Calculated properties

Q: What does SevenNet-0 (machine-learned potential) give for SnGe2ZnO4 (space group Pmm2) (remark: doubtful: it includes the strain energy of another functional's geometry)?
A: The excess enthalpy over a mechanical mixture of Pmm2 Sn₃ZnO₄ and Pmm2 Ge₃ZnO₄ is 34.01 meV/atom.